First-principles data

At the DFT (r2SCAN) level, an O atom (bonded to 2 Ga and 1 Zn; to 1 In, 2 Ga and 1 Zn without the defect; 3.09 Å from the defect) at an O vacancy (charge +2; the missing O was bonded to 2 Ga and 1 Zn; nearest metals Zn at 1.9 Å, Ga at 2.1 Å, Ga at 2.7 Å, In at 3.6 Å and Ga at 3.8 Å) in amorphous InGaZnO4 (remark: such values missed their lab check; a learned potential made the glass; includes a lasting rearrangement of the glass; the sign means little, as η is near 1) shows a ¹⁷O quadrupole coupling constant (C_Q) of 4.71 MHz and a η (EFG) of 0.95. According to r2SCAN+rVV10, the etch step (*CH2)(*O)2SiF + HF(g) + NH3(g) → (*CH2)(*O)SiF2 + *OH + NH3(g) (HF breaking the Si-O back bond, with NH3 as the proton's relay; CH2 in place of one of the site's O neighbours) on SiO2(101) surface in the α-cristobalite phase with a silanol number of 4.9 OH/nm² (single silanols) (1.63 nm² slab model) (remark: not checked against measurements; a lower adsorbed state, with the proton already passed, may exist) has a total adsorption energy of the two co-adsorbed reactants (negative for exothermic adsorption) of -1.53 eV.